Computed values

Ru in Fm-3m, sulfur replacing ruthenium at the intrinsic stacking fault on the (111) plane, relative to its site in the bulk by r2SCAN (VASP) (remark: not checked against measurements; the reference site may not be converged; a lower structure may be missing) → site energy ΔE in a hexagonal (ABA) stacking environment, 1.1 Å from the central plane of the planar defect 0.535 eV, site energy at 3.2 Å from the fault center (cubic stacking) 0.181 eV, site energy at 5.4 Å from the fault center (cubic stacking) 0.003 eV, site energy at 9.8 Å from the fault center (cubic stacking) -0.036 eV
Au in Fm-3m, Pb on Au's site at the coherent twin boundary on (111), relative to its site in the bulk by PBEsol on rescaled r2SCAN geometries (VASP) (remark: not checked against measurements) → site energy ΔE in a hexagonal (ABA) stacking environment, 0.0 Å from the central plane of the planar defect -0.075 eV, site energy at 2.4 Å from the fault center (cubic stacking) -0.050 eV
Rh in Fm-3m, manganese impurity atom on the (111) facet, unreconstructed, with the B step (close-packed, with a triangular microfacet), on the vicinal (332) surface with terraces 12.3 Å wide, one Mn per 8.0 Å of step, relative to Mn in place of a top-layer Rh atom in the terrace's middle by LDA on rescaled PBEsol geometries (remark: not checked against measurements; a single point with large forces left, so relaxing it would change the energy) → site energy for substitution of a step-edge Rh atom -0.18 eV, relative energy of the solute on a first-layer Rh lattice site at the base of the step -0.05 eV, relative energy of the step-bound adatom configuration (additional Rh atom taken at the bulk energy per atom) 0.22 eV, terrace adatom site energy E_site (bulk reference for the extra host Rh atom) 1.06 eV
GaP in F-43m, Sb on Ga's site at the coherent twin boundary on (111), a rotation twin, charge 0, relative to its site in the bulk by r2SCAN (VASP) (remark: not checked against measurements) → site energy E_site in hexagonal (ABA) stacking at a distance of 1.2 Å from the central plane of the fault in the anion-face direction -0.067 eV, segregation energy in a cubic-stacked layer 2.0 Å from the fault centre towards the cation face -0.207 eV, relative defect energy ΔE at a cubic (k) site 4.3 Å from the fault mid-plane towards the anion-polar face 0.021 eV, segregation energy in a cubic-stacked layer 5.1 Å from the fault centre towards the cation face 0.005 eV, relative defect energy ΔE at a cubic (k) site 7.5 Å from the fault mid-plane towards the anion-polar face 0.001 eV
W in Im-3m, solute Mn on the (110) surface, unreconstructed, with the step along [1-11], on the vicinal (5 4 -1) surface with terraces 11.6 Å wide, one Mn per 8.2 Å of step, relative to Mn in place of a top-layer W atom in the terrace's middle by RPBE on rescaled PBEsol geometries (remark: not checked against measurements; a single point with large forces left, so relaxing it would change the energy) → site energy for substitution of a step-edge W atom -0.26 eV, relative energy of the solute on a first-layer W lattice site at the base of the step 0.46 eV, relative energy of the step-bound adatom configuration (additional W atom taken at the bulk energy per atom) -0.31 eV, terrace adatom site energy E_site (bulk reference for the extra host W atom) 0.28 eV
Pt in Fm-3m, iron impurity atom on the (111) facet, unreconstructed, with the B step (close-packed, with a triangular microfacet), on the vicinal (332) surface with terraces 12.8 Å wide, one Fe per 8.3 Å of step, relative to Fe in place of a top-layer Pt atom in the terrace's middle by LDA on rescaled PBEsol geometries (remark: not checked against measurements) → site energy for substitution of a step-edge Pt atom -0.06 eV, relative energy of the solute on a first-layer Pt lattice site at the base of the step -0.03 eV, relative energy of the step-bound adatom configuration (additional Pt atom taken at the bulk energy per atom) 0.38 eV, terrace adatom site energy E_site (bulk reference for the extra host Pt atom) 1.16 eV
BP in F-43m, He interstitial at the (111) coherent twin boundary, a rotation twin, charge 0, relative to its lowest site in the bulk by HSE06 on r2SCAN geometries (VASP) (remark: not checked against measurements) → segregation energy at a site with 3 boron and 3 phosphorus neighbours, 0.0 Å from the fault centre -0.551 eV
Ir in Fm-3m, cobalt impurity atom on the (111) facet, unreconstructed, with the B step (close-packed, with a triangular microfacet), on the vicinal (332) surface with terraces 12.5 Å wide, one Co per 8.1 Å of step, relative to Co in place of a top-layer Ir atom in the terrace's middle by r2SCAN+rVV10 on rescaled PBEsol geometries (remark: not checked against measurements; a single point with large forces left, so relaxing it would change the energy) → site energy for substitution of a step-edge Ir atom -0.43 eV, relative energy of the solute on a first-layer Ir lattice site at the base of the step 0.20 eV, relative energy of the step-bound adatom configuration (additional Ir atom taken at the bulk energy per atom) -0.08 eV, terrace adatom site energy E_site (bulk reference for the extra host Ir atom) 0.72 eV
Ag in Fm-3m, Pt replacing Ag at the coherent twin interface with (111) twin plane, relative to its site in the bulk by r2SCAN (VASP) (remark: not checked against measurements) → site energy ΔE in a hexagonal (ABA) stacking environment, 0.0 Å from the central plane of the planar defect 0.017 eV, site energy at 2.4 Å from the fault center (cubic stacking) 0.010 eV, site energy at 4.8 Å from the fault center (cubic stacking) 0.000 eV
Al3Sc in Pm-3m, Cu on Sc's site at the antiphase boundary on (111), with a shift of 1/2[1-10], relative to its site in the bulk by r2SCAN (VASP) (remark: not checked against measurements; the reference site may not be converged; a lower structure may be missing) → segregation energy at a site with 11 aluminum and 1 scandium neighbours, 1.2 Å from the fault centre -0.705 eV, site energy at 3.5 Å from the fault center with 12 Al neighbors -0.136 eV, site energy at 5.9 Å from the fault center with 12 Al neighbors 0.032 eV, site energy at 8.3 Å from the fault center with 12 Al neighbors -0.080 eV